Computed values

r2SCAN0 predicts that Al2B8Ba4Br3NaO18 [P42nm, #102] has an E_f of -2.93 eV atom⁻¹.

DFT (r2SCAN) predicts that GaNb12Sn3 [Pmmm, #47] has a volume of 18.3 Å^3/atom.